Calculated properties

crystal  space group  method  incompressibility [GPa]  experimental value
MAX-phase Mo₂GaC  -  r2SCAN meta-GGA  204  -
rhodium vanadate  P2₁  r2SCAN+U  202  -
TaNi₁₂CuZn₂  I4/mmm  r2SCAN meta-GGA  207  -
Cs2Rb11Ag2P5  P63/mmc  r2SCAN+rVV10  17  -
IrSn₄  P3₁21  r2SCAN meta-GGA  90  -
cubic lithium sulfide  -  r2SCAN meta-GGA  42  bulk modulus = 52 GPa
Na₂BaMg(PO₄)₂  P3̄  r2SCAN meta-GGA  88  -
Gd₁₆Ga₈O₃₅  P1  r2SCAN meta-GGA  127  -
MgNiP₂S₆  P2₁  r2SCAN+rVV10  35  -
InGaAl2Sb4  I-42m  r2SCAN meta-GGA  52  -
Na2Mg7Sn2As8  P-4m2  r2SCAN+rVV10  48  -
bismuth arsenate  I4₁/amd  r2SCAN meta-GGA  122  -
BaGd₂O₄  Pnma  r2SCAN meta-GGA  117  -
Ti₇WN₈  P4̄3m  r2SCAN meta-GGA  304  -
GeV₂F₁₂  P2₁  r2SCAN+U+rVV10  26  -
LiMgCd2ZnInS6  P2/m  r2SCAN+rVV10  41  -
Al2VO4  P4122  r2SCAN meta-GGA  219  -
YAlN₂  Pnma  r2SCAN meta-GGA  177  -
BaPd₂Pt₆HgSi₈  P1  r2SCAN meta-GGA  132  -
Ag₂NiO₂  R3̄m  r2SCAN+U  150  -
Pt₃Te₂  R32  r2SCAN meta-GGA  118  -
AgMo₆Te₆  C2/m  r2SCAN+rVV10  38  -
W₂As₃TeSe₃  P312  r2SCAN+rVV10  35  -
Ni₃Os₂Al₆  Immm  r2SCAN meta-GGA  173  -
strontium indium sulfide  I422  r2SCAN+rVV10  38  -
Hf₆TiN₈  Fm3̄m  r2SCAN meta-GGA  261  -
Ba4Nb2O9  P63/m  r2SCAN meta-GGA  81  -
Fe5Ge4  I4/m  r2SCAN meta-GGA  113  -
YTh₅  P3̄m1  DFT-LDA  61  -
Ru2AlGeSi  P4/mmm  r2SCAN meta-GGA  188  -
KY2AgO5  P4/mbm  r2SCAN meta-GGA  127  -
sodium trititanate  P2₁/m  r2SCAN meta-GGA  105  -